Calculated properties

InSc3O (Pm-3m) was studied in isotropic Eliashberg theory in PBEsol, where its superconducting Tc within the isotropic approximation to Eliashberg theory equals 0.0 K. CdRh (Pm-3m) was studied in DFT-r2SCAN, where its total density of states (TDOS) at EF equals 0.605 per eV per atom. MgSrH4 (Cmc2_1) was studied in r2SCAN+rVV10, where its calculated density equals 2.62 g cm⁻³, its energy above the convex hull of competing phases equals -4 meV/atom and its cohesive energy Ec equals 2.69 eV per atom. Within r2SCAN linear response, Monte Carlo, chalcopyrite FeAgSe2 (transition: Néel) is found to have an antiferromagnetic ordering temperature T_N from linear-response exchange parameters of 750 K.